Calculated properties

1. NaLi$_5$Bi$_2$ in P3m1: GGA-PBEsol ρ 4.406 g/cm³, average distance from each atom to its closest neighbor 2.826 Å, lattice parameter along the a axis 4.835 Å, c 8.857 Å, ⟨d⟩ from the Bi site to its 11 NNs 3.020 Å
2. Zr$_3$Ta$_3$Sb$_4$ in Amm2: GGA-PBE ρ 10.16 g/cm³, average distance from each atom to its closest neighbor 2.875 Å, lattice parameter along the a axis 3.535 Å, cell parameter along the b axis 10.92 Å, c 11.04 Å, average distance from the Sb site to the atoms in its nearest-neighbour shell 3.004 Å
3. Ni$_2$PCl in P3m1: GGA-PBEsol ρ 5.192 g/cm³, average distance from each atom to its closest neighbor 2.146 Å, lattice parameter along the a axis 3.103 Å, c 7.050 Å, ⟨d⟩ from the Ni site to its 4 NNs 2.231 Å
4. Ni$_3$O$_4$ in Fd$\bar{3}$m: GGA-PBE ρ 5.925 g/cm³, average distance from each atom to its closest neighbor 1.921 Å, lattice parameter along the a axis 8.135 Å, average distance from the Ni site to the atoms in its nearest-neighbour shell 1.941 Å
5. Cr$_6$PSb$_5$ in R32: GGA-PBEsol ρ 7.274 g/cm³, average distance from each atom to its closest neighbor 2.469 Å, lattice parameter along the a axis 6.614 Å, c 17.20 Å, ⟨d⟩ from the Sb site to its 6 NNs 2.696 Å
6. HfTa2CN2 in P3m1: r2SCAN meta-GGA ρ 14.41 g/cm³, average distance from each atom to its closest neighbor 2.213 Å, lattice parameter along the a axis 3.161 Å, c 7.730 Å, ⟨d⟩ from the Ta site to its 6 NNs 2.219 Å
7. MgSiO3 in C2/m, at 6 GPa: GGA-PBE ρ 3.379 g/cm³, average distance from each atom to its closest neighbor 1.696 Å, ⟨d⟩ from the Mg site to its 3 NNs 2.009 Å; vs experimental value: MgSiO3 (phase not stated) at ambient pressure: density = 3.192 g/cm³ (298 K)
8. SrNbO$_3$ in Imma: GGA-PBE ρ 5.688 g/cm³, average distance from each atom to its closest neighbor 2.162 Å, lattice parameter along the a axis 5.732 Å, cell parameter along the b axis 8.097 Å, c 5.750 Å, ⟨d⟩ from the Nb site to its 6 NNs 2.036 Å